First-principles data

formula	system	theory	remark	result
bare W(110)	reaction W-[C4H11Si]* + HfCl4 → W-HfCl3* + [C4H11Si]Cl at a full inhibitor layer of butylsilane (bound by SiH3(nBu) → SiC4H11* + ½ H2; 4.7 per nm²), 1.48 nm² cell, gas at 10 Pa	transition-state theory on optB88-vdW//r2SCAN+rVV10	not checked against measurements; from a constrained structure, not a true saddle; with estimated vibrations	log10 of the rate constant from the adsorbed state in s⁻¹ at 250 °C -17.8
bare TiN(100)	reaction C2H5S2* → C2H4 + HS* + S* at a full inhibitor layer of 1,2-ethanedithiol (bound by ethanedithiol → C2H5S2* + ½ H2; 3.4 per nm²), 1.78 nm² cell	transition-state theory on rev-vdW-DF2//r2SCAN+rVV10	r2SCAN+rVV10 missed its lab check on layers' densities and losses; a structure isn't fully relaxed; faster ways of decomposing weren't searched; other bonds change too; the product can fall back, so it assumes a further step that takes 1 s; the products may lie far above their lowest places; the reference surface relaxed to a lower form; with estimated vibrations	log10 of the net rate per site in s⁻¹ at 150 °C, ignoring competing reactions -4.5; log10 of the net rate per site in s⁻¹ at 250 °C, ignoring competing reactions -2.9; log10 of the net rate per site in s⁻¹ at 350 °C, ignoring competing reactions -2.2; log10 of the net rate per site in s⁻¹ at 450 °C, ignoring competing reactions -1.8
bare Ru(0001)	reaction TiCl4 → TiCl4* (between the inhibitors) at a full inhibitor layer of bis(dimethylamino)dimethylsilane (bound by SiMe2(NMe2)2 → SiC6H17N2* + ½ H2; 1.9 per nm²), 1.57 nm² cell, gas at 10 Pa	transition-state theory on rev-vdW-DF2//r2SCAN+rVV10	not checked against measurements; from a constrained structure, not a true saddle; the adsorbed precursor is ionized, so this holds only at about one per cell; the inhibitors move aside, over an unknown barrier; the top may be a constrained point on the way into the layer; with estimated vibrations	Ea(from adsorbed state, 250 °C) in the Arrhenius rate law 0.37 eV; log10 of the rate constant from the adsorbed state in s⁻¹ at 250 °C 8.6
amorphous HfO2 with 6.7 OH per nm²	reaction Hf(NEtMe)4 → HfC12H32N4(H)* (in which the surface's O-H bond parts, with what it took from the surface in brackets; Hf(NEtMe)4 = tetrakis(ethylmethylamido)hafnium) at a full inhibitor layer of bis(dimethylamino)dimethylsilane (bound by SiMe2(NMe2)2 + H* → SiC4H12N* + C2H7N; 1.7 per nm²), 1.19 nm² cell, gas at 10 Pa	transition-state theory on rev-vdW-DF2//r2SCAN+rVV10	not checked against measurements; one patch of a glass that a learned potential made; with estimated vibrations	log10 of the rate constant from the adsorbed state in s⁻¹ at 250 °C 5.8; log10 of the forward rate per site in s⁻¹ at 250 °C, ignoring the reverse reaction -3.5
Ru(0001) surface covered by disordered RuO2 with 3.8 OH/nm² (Ru native-oxide model)	reaction C2H3O2* + H2O → AcOH + OH* at a full inhibitor layer of acetic acid (bound by AcOH + OH* → C2H3O2* + H2O; 3.8 per nm²), A = 1.57 nm², P = 10 Pa	transition-state theory on optB88-vdW//r2SCAN+rVV10	r2SCAN+rVV10 missed its lab check on layers' densities and losses; a structure isn't fully relaxed; its electronic state is in doubt; one patch of a glass that a learned potential made; other bonds change too; the loss may only thin the layer; with estimated vibrations	log10 of the net rate per site in s⁻¹ at 150 °C, ignoring competing reactions -6.3; log10 of the net rate per site in s⁻¹ at 250 °C, ignoring competing reactions -3.5; log10 of the net rate per site in s⁻¹ at 350 °C, ignoring competing reactions -2.0; log10 of the net rate per site in s⁻¹ at 450 °C, ignoring competing reactions -0.9
bare Rh(111) slab	MoCl5 adsorbed on a full inhibitor layer of butanethiol (bound by BuSH → C4H9S* + ½ H2; 7.0 per nm²), in-plane cell area 0.99 nm²	transition-state theory on rev-vdW-DF2//r2SCAN+rVV10	not checked against measurements; its electronic state is in doubt; r2SCAN+rVV10's magnetism here may be an artefact; the adsorbed precursor is ionized, so this holds only at about one per cell; with estimated vibrations	Arrhenius E_des for intact molecular desorption at 400 °C 0.75 eV; log10 of the molecular desorption rate constant in s⁻¹ at 250 °C 9.6; log10 of the molecular desorption rate constant in s⁻¹ at 400 °C 11.2; log10 of the molecular desorption rate constant in s⁻¹ at 550 °C 12.2
bare Cu(111) slab	reaction Ru(EtCp)2 → Ru(EtCp)* + EtCp* (Ru(EtCp)2 = bis(ethylcyclopentadienyl)ruthenium) at a full inhibitor layer of 1,2,4-triazole (bound by triazole → C2H2N3* + ½ H2; 5.4 per nm²), less one molecule per cell,, in-plane cell area 1.48 nm²	rev-vdW-DF2//r2SCAN+rVV10	not checked against measurements; a product has no bond to the surface, and might desorb; the inhibitors move aside, over an unknown barrier	ΔE, separated reactants → adsorbed products 1.44 eV
OH/H-terminated Si0.5Ge0.5(100) (Si-OH and Ge-H on every dimer, alternating from side to side along the row)	reaction MoOCl4 → MoOCl3* + Cl* (opening one of the surface's Si-Ge bonds), in-plane cell area 1.22 nm²	optB88-vdW//r2SCAN+rVV10	r2SCAN+rVV10 missed its lab check on barriers; a lower path may exist; one random arrangement of the alloy; the saddle covers only part of the step; the saddle may be that of another motion	ETS − E(separated reactants) -0.42 eV